DFT results

## AlNiTe₂Br₂ in P-1, triclinic
SevenNet-l3i5 (machine-learned potential) results
remark: doubtful: it includes the strain energy of another functional's geometry
formation energy referenced to the C2/m phases of NiTeBr and AlTeBr: 57.40 meV atom⁻¹